Calculations on the molecular O2 interstitial defect in a-InGaZnO4 cooled at a rate of 3 K ps⁻¹ (site bordering a void, molecular O2 with S = 1 for q = 0, O–Zn bond length 2.43 Å, other O without metal bonds) with HISS (remark: a learned potential made the glass; not checked against measurements, and a related check on crystals missed; one site in one model; includes a lasting rearrangement of the glass) yield an effective correlation energy U of 0.28 eV. Calculations on an interface-adjacent H interstitial at the coherent Al0.25Ga0.75N/GaN(0001) heterointerface (0.1 Å into the Al0.25Ga0.75N from interface 2, the N face, (000-1), of GaN against Al0.25Ga0.75N, bonded to 1 Ga + 1 N at charge +1, bonded to 1 Al + 2 Ga at charge -1) with HISS (remark: one site in one model; the same calculation in HSE06 missed its lab check) yield a spacing of the (q/q−1) and (q+1/q) charge transition levels, U_eff = ε(q/q−1) − ε(q+1/q), at q = 0 of -1.94 eV. With DFT (r2SCAN), we obtain for oxygen interstitial (O_i) in a-In-Ga-Zn-O with In:Ga:Zn = 1:3:2 (site with a peroxide configuration at q = 0, O–Ga and O–Zn bonds of 1.92 and 2.12 Å on one O and 1.89 and 2.00 Å on the other, respectively) (remark: a learned potential made the glass; not checked against measurements, and a related check on crystals missed; a single hole may be bound too weakly; one site in one model) an effective correlation energy U of -0.42 eV. With DFT (r2SCAN), we obtain for interstitial H near the interface of Al2O3 on GaN(0001) (5.1 Å into the GaN from interface 2, the N face, (000-1), of GaN against Al2O3, bonded to 1 N at charge +1, bonded to 3 Ga at charge -1) (remark: one site in one model; the same calculation in HSE06 missed its lab check) a spacing of the (q/q−1) and (q+1/q) charge transition levels, U_eff = ε(q/q−1) − ε(q+1/q), at q = 0 of -1.68 eV. With DD-PBE0, we obtain for nitrogen substituting for oxygen in amorphous indium gallium zinc oxide (In:Ga:Zn = 2:1:3) (O site, d(O–In) = 2.19, 2.22, 2.23, 2.25 Å in the pristine structure) (remark: a learned potential made the glass; not checked against measurements, and a related check on crystals missed; a single hole may be bound too weakly; one site in one model; includes a lasting rearrangement of the glass) an effective correlation energy U of 0.02 eV. Calculations on interstitial O in amorphous In-Zn oxide (In:Zn = 5:1) (at a site where it rests at charge 0 as a peroxide ion, with O bonded to In at 2.11 Å, In at 2.17 Å, and O bonded to In at 2.12 Å, In at 2.16 Å) with HISS (remark: a learned potential made the glass; not checked against measurements, and a related check on crystals missed; a single hole may be bound too weakly; one site in one model; includes a lasting rearrangement of the glass; a lower form of another sort isn't counted) yield an effective correlation energy U of -1.73 eV. With DD-PBE0, we obtain for nitrogen substituting for oxygen in amorphous indium gallium zinc oxide (In:Ga:Zn = 2:1:2) (oxygen site, original nearest neighbors: Zn 1.97 Å, In 2.04 Å, In 2.09 Å) (remark: a learned potential made the glass; not checked against measurements, and a related check on crystals missed; a single hole may be bound too weakly; one site in one model) an effective correlation energy U of 0.80 eV. Calculations on the N dopant at the O site of amorphous In-Zn-O with cation ratio In:Zn = 1:2 (O site, d(O–Zn) = 1.95, 2.03 Å and d(O–In) = 2.12, 2.51 Å in the pristine structure) with DFT (r2SCAN) (remark: a learned potential made the glass; not checked against measurements, and a related check on crystals missed; a single hole may be bound too weakly; one site in one model; includes a lasting rearrangement of the glass) yield an effective correlation energy U of 0.20 eV.